Simulation summary

Within r²SCAN, the cesium potassium zinc arsenide CsKZn2As2 (P-3m1) is found to have a θD from elastic constants of 256.1 K.